Simulation summary

hydrolysis of the Si–O bond of Si(CH3)2(OH)-OSi(OH)3 (a low-k organosilicate cluster model) in aqueous solution, alternative associative route rather than the lowest found, in neat water with 3 additional explicit waters | ωB97M-V/SMD//B3LYP-D4 (remark: this method missed its lab check) | ΔG‡ at 25 °C (maximum rise in G from the reactants or any prior minimum): 132.0 kJ mol⁻¹
gas-phase reaction ZnMe(hmds) → ZnMe + hmds, hmds: bis(trimethylsilyl)amido | a collision-limit estimate on ωB97M(2)//PBE0-D3(BJ) (remark: not checked against measurements) | common logarithm of an upper bound on the high-pressure-limit rate constant in s⁻¹ at 200 °C: -25.8 | common logarithm of an upper bound on the high-pressure-limit rate constant in s⁻¹ at 300 °C: -17.9 | common logarithm of an upper bound on the high-pressure-limit rate constant in s⁻¹ at 400 °C: -12.4
AlCl2(OSiH3)⁺ → AlCl(OSiH3)⁺ + Cl (gas phase) | ωB97M-V//ωB97X-D3(BJ) (remark: not checked against measurements) | energy of dissociation at 0 K: 1.73 eV
a single Mo adatom on Ru(0001) with a quarter monolayer of O | GGA-PBEsol (remark: the same calculation in r2SCAN+rVV10 missed its lab check on metal adatoms; the adatom is metastable, as it's lower once it enters or rearranges the surface; the added element's arrangement is assumed) | Eb of the adatom relative to the free atom (negative = bound): -6.201 eV
Si27C18O45H54 supercell representing low-k OSG (SiCOH) with 2 terminal methyls per 3 Si, one HF molecule, at one supercell's bottleneck, with a closest H–O contact of 1.56 Å and its centre 1.49 Å from the nearest atom of the empty host | r2SCAN on r2SCAN+rVV10 geometries (remark: not checked against measurements; the glass is a bond-switching model; what the saddle joins is unconfirmed; a lower path may be missing; the top is approximate, as no saddle converged) | permeation barrier (highest point on the lowest-barrier path through the glass, relative to the free gas): 0.05 eV | diffusion energy barrier ΔE_diff (top of the easiest pathway through the glass, with the lowest-energy site as zero): 0.47 eV
InGaZnO4 (P2/m), V(Zn)–N(O) pair, Ga and Zn ordered in rows, charge -2, spin 1/2, on the O site with 2 Ga and 2 Zn at a mean 2.03 Å, about Cs symmetry, nucleus: O with 2 Ga at 1.82 Å and 1 Zn at 2.15 Å, 3.09 Å from the atom with the most spin | r2SCAN on HSE06 geometries (remark: in a test radical the isotropic part was over 25% off the all-electron value) | isotropic part of the ¹⁷O hyperfine tensor: -3.27 MHz | uniaxial hyperfine constant b of the oxygen-17 nucleus (A∥ = a + 2b): -1.70 MHz
planar-constrained hexagonal h-AlN with 8.33% of the cations replaced by Zn and 8.33% by Hf, relaxed lattice parameters and positions (zero stress), one Al40Zn4Hf4N48 SQS, no configurational averaging | HSE06 on r2SCAN+rVV10 geometries (remark: not checked against measurements) | energy relative to the wurtzite phase: 183.4 meV per formula unit
gas-phase electron-impact dissociative ionization e + NiCl2(PH3) → NiCl2⁺ + PH3 + 2e | B2GP-PLYP-D3(BJ)//ωB97X-D3(BJ) (remark: not checked against measurements; a ground state's spin is unsure) | Eth (thermochemical, 0 K): 12.29 eV
YPt2Si2 (I4/mmm), structure optimized with r2SCAN | LAK + Boltzmann transport with a constant relaxation time (remark: the same calculation in r2SCAN missed its lab check on Hall coefficients for a constant mean free path) | ordinary low-field Hall coefficient RH for B ∥ a at 295 K (negative for electrons): 1.75 ×10⁻¹⁰ m³/C | low-field ordinary RH (295 K, H ∥ c): -1.34 ×10⁻¹⁰ m³/C | orientationally averaged weak-field ordinary Hall coefficient at 295 K: 0.718 ×10⁻¹⁰ m³/C
β-Si3N4 (P63/m), interstitial H next to interstitial O, net spin 1 μB at charge 0 and 0 μB at charge -1, in a metastable form at charge 0 | HSE06 (remark: one charge is never the lowest (negative U); such energies were too low in their lab check) | Eem^vert (e⁻ capture, initial q = 0): 3.21 eV | E_abs for hole photoemission to the valence band from q = 0 (vertical): 2.56 eV
4H-SiC, point defect W(Si), 4H polytype, charge -1, spin 3/2, on the hexagonal site of Si, about C3v symmetry, nucleus: Si with 4 C at 1.85 to 1.90 Å, 3.05 Å from the atom with the most spin, mean of 3 alike | r2SCAN on HSE06 geometries | net spin within the atom's Voronoi cell: 0.082 electrons
Co (0001), bare, reaction C6H17N2Si* + H2O → SiMe2(NMe2)2 + OH* at a full inhibitor layer of bis(dimethylamino)dimethylsilane (bound by SiMe2(NMe2)2 → SiC6H17N2* + ½ H2; 0.7 per nm²), surface cell area 1.47 nm², p = 10 Pa | transition-state theory on rev-vdW-DF2//r2SCAN+rVV10 (remark: r2SCAN+rVV10 missed its lab check on layers' densities and losses) | log10 of the site-normalised net rate (s⁻¹) at 150 °C, parallel reactions not considered: -6.3 | log10 of the site-normalised net rate (s⁻¹) at 250 °C, parallel reactions not considered: -4.9 | log10 of the site-normalised net rate (s⁻¹) at 350 °C, parallel reactions not considered: -4.0 | log10 of the site-normalised net rate (s⁻¹) at 450 °C, parallel reactions not considered: -3.3
O2 adsorbed on a free sheet of graphene, coverage 0.77 per nm², intact | r2SCAN+rVV10 | adsorbate charge state from Bader charge analysis (net charge, electron gain negative): -0.02 e | change in surface work function due to the adsorbate: 0.17 eV | absolute Hirshfeld spin moment of the adsorbate: 1.98 μ_B
reaction Ti(N(CH3)2)2* → Ti(CH3NCH2)(N(CH3)2)* + H* on Al-terminated γ-TiAl(110) | RPBE//rev-vdW-DF2 (remark: this method puts whole depositions too far uphill; may include the slab's own magnetism) | ΔE of reaction with adsorbates at infinite separation: -0.14 eV
a-In–Ga–Zn–O with cation ratio In:Ga:Zn = 2:1:1, Zn atom (bonded to 4 O; 3.62 Å from the defect) at an O vacancy holding two H (charge +2; as one H on metal and a hydroxyl; the missing O was bonded to 1 In, 1 Ga and 1 Zn; nearest metals Ga at 1.8 Å, Zn at 2.1 Å, In at 2.1 Å, Ga at 3.0 Å and Zn at 3.6 Å) | LAK on r2SCAN geometries (remark: such values missed their lab check; a learned potential made the glass; includes a lasting rearrangement of the glass) | ⁶⁷Zn NQCC (C_Q): -35.7 MHz
Nb5Te4 (I4/m), structure optimized with r2SCAN | LAK + Boltzmann transport with a constant mean free path (remark: the same calculation in r2SCAN missed its lab check; the mean Hall coefficient's sign depends on the scattering that is assumed) | ordinary low-field Hall coefficient RH for B ∥ a at 295 K (negative for electrons): 0.124 ×10⁻¹⁰ m³/C | low-field ordinary RH (295 K, H ∥ c): 0.014 ×10⁻¹⁰ m³/C | orientationally averaged weak-field ordinary Hall coefficient at 295 K: 0.088 ×10⁻¹⁰ m³/C
Si, C(i)–Sb(Si) pair, charge 0, spin 1/2, about Cs symmetry, nucleus: Si with 1 C at 1.80 Å and 3 Si at 2.33 to 2.41 Å, 3.08 Å from the atom with the most spin | DD-PBE0 on HSE06 geometries (remark: the isotropic part lacks core polarization) | ²⁹Si a_iso: -57.2 MHz | ²⁹Si dipolar hyperfine coupling T (A∥ = a_iso + 2T): -1.41 MHz
surface reaction MoCl5_ads → MoCl4_ads + Cl_ads on Mo(110) with 10.7 × 10¹⁴ cm⁻² of preadsorbed NH, 1.12 nm² of surface per periodic cell | rev-vdW-DF2 (remark: this method missed its lab check on clean surfaces' barriers; the barrier may be too high, as the path starts above the reactants' lowest state; the layer rearranges into a higher form than its reference, and a lower one may exist) | apparent activation barrier, referenced to the gas-phase reactant: -1.82 eV
the reaction Ir(MeCp)(chd)* → Ir(chd)* + (MeCp)* on Ir(111) precovered with 1.2 (MeCp) per nm², 1.61 nm² cell, chd: 1,3-cyclohexadiene | harmonic transition-state theory on optB88-vdW//rev-vdW-DF2 (remark: the same calculation in rev-vdW-DF2 missed its lab check on clean surfaces' barriers; the path may rise further; only an estimate, as no saddle converged; may be too fast, as any rise to the separated fragments isn't counted) | log10 of the forward rate constant in s⁻¹ at 200 °C: -0.3 | log10 of the forward rate constant in s⁻¹ at 300 °C: 1.6 | log10 of the forward rate constant in s⁻¹ at 400 °C: 3.0
Ta(NH3)I2* on the N-terminated ε-TaN(10-11) surface | rev-vdW-DF2 (remark: some starts fell apart, so it may be short-lived) | sum of net atomic Bader charges over the adsorbate: 0.37 e | ΔΦ (after minus before adsorption) at one adsorbate per 1.12 nm²: -0.87 eV | highest harmonic vibrational frequency of the adsorbate: 3449 1/cm
gaseous MoMe(CO)3⁺, singlet, cation of: tricarbonyl(methyl)molybdenum | ωB97X-D3(BJ) | zero-point energy: 1.654 eV
formation of the CO⁺/Ru(CO)3(PH3)⁻ ion pair in electron collisions with free Ru(CO)4(PH3) molecules | PBE0-D3(BJ)//ωB97X-D3(BJ) (remark: not checked against measurements) | Eth (thermochemical, 0 K): 14.00 eV
gaseous V(NEtMe), name: (ethylmethylamido)vanadium | ωB97M-V//ωB97X-D3(BJ) | V 4s component of the MO emptied upon vertical ionization: 71 % | V 3d component of the MO emptied upon vertical ionization: 23 % | fraction of the vertically ionized orbital outside the occupied free-atom shells: 5 % | RMS radius of the orbital vacated by vertical ionization: 1.8 Å
gas-phase oxygen transfer Ir(acac)(CO)2 + N2O → IrO(acac)(CO)2 + N2, acac: acetylacetonate | ωB97X-D3(BJ) | ΔSr(T = 298 K, P = 1 bar): 12.6 J/(mol K) | change in zero-point energy on reaction: -10.0 kJ mol⁻¹
oxygen vacancy in amorphous indium–gallium oxide (In:Ga atomic ratio 1:1) | HSE06 (remark: a learned potential made the glass; not checked against measurements; the RPA puts such levels lower in energy; some of its traps are shallow in r2SCAN, and may ionise in a larger cell) | standard deviation among sites of the thermodynamic charge transition level (+2/0): 0.43 eV | spread (1σ) of the +2/0 defect transition level over sites, once any downhill hop has occurred in each charge state: 0.40 eV | σ[ε(+2/0)] over sites, both charges kept on one site: 0.36 eV
SiO2 (amorphous, F coverage 4.1 nm⁻²), band of the antisymmetric Si-F stretch of F bonded to Si (one mode per cell), cell covering 1.5 square nanometres | GGA-PBEsol (remark: one small patch, and a learned potential made the glass) | mean internuclear distance r of the bonds taking part in the stretch: 1.576 Å
pristine α-Al2O3(0001), band of the antisymmetric Si-C stretch of CH3 bonded to Si (mixed with the rock of CH3 bonded to Si; one mode per cell) at the reacting site after the step SiMe3(NMe2) → SiMe3* + NMe2*, cell covering 1.4 square nanometres | GGA-PBEsol (remark: the product may have lower forms) | mean internuclear distance r of the bonds taking part in the stretch: 1.865 Å
interstitial oxygen in amorphous indium gallium oxide (In:Ga = 2:1), at a site where it rests at charge 0 as a peroxide ion, with O bonded to Ga at 2.14 Å, In at 2.24 Å, In at 2.44 Å, and O bonded to Ga at 2.05 Å, In at 2.23 Å, In at 2.40 Å, In at 2.63 Å, Fermi level at the conduction band minimum, against ½O2 | HSE06 (remark: a learned potential made the glass; not checked against measurements, and a related check on crystals missed; a single hole may be bound too weakly; one site in one model) | formation energy at charge -1: 0.38 eV
gaseous MoCpF, name: (cyclopentadienyl)fluoromolybdenum | r2SCAN-D4//ωB97X-D3(BJ) (remark: not checked against measurements) | vertical ionization potential: 6.69 eV | adiabatic ionization energy (AIE): 6.55 eV | vertical electron affinity (VEA): 0.37 eV | adiabatic electron affinity EA_ad: 0.43 eV | VDE (anion): 0.44 eV
amorphous HfO2 sandwiched between TaN(001) electrodes, model's 2 O atoms bonded to four Hf and one Ta in the amorphous HfO2 in a stack | PBEsol on r2SCAN geometries (remark: atoms' shifts narrowly missed their lab check; one small model of the interface; the shift's zero is unsure by a few tenths of an eV) | average initial-state O 1s chemical shift referenced to the mean peak position in amorphous HfO2 between 3 and 5.5 Å from the metal: 0.34 eV | lower end of the range of initial-state O 1s XPS shifts relative to the mean line 3 to 5.5 Å away from the metal in amorphous HfO2: 0.11 eV | maximum initial-state O 1s binding energy minus the mean value in the amorphous HfO2 layer 3–5.5 Å from the metal: 0.57 eV
gaseous Te(NH2)⁻, singlet, anion of: amidotellurium | ωB97X-D3(BJ) | d(Te–N): 2.125 Å
an isolated pair of neutral He and Re atoms, lowest electronic state found | scalar-relativistic r2SCAN | energy difference ΔE between the second-lowest and lowest electronic configurations found at a separation of 0.9 Å: 0.10 eV | energy difference ΔE between the second-lowest and lowest electronic configurations found at a separation of 1 Å: 0.09 eV | energy difference ΔE between the second-lowest and lowest electronic configurations found at a separation of 1.1 Å: 0.04 eV | energy difference ΔE between the second-lowest and lowest electronic configurations found at a separation of 1.2 Å: 0.02 eV | energy difference ΔE between the second-lowest and lowest electronic configurations found at a separation of 1.3 Å: 0.07 eV | energy difference ΔE between the second-lowest and lowest electronic configurations found at a separation of 1.4 Å: 0.12 eV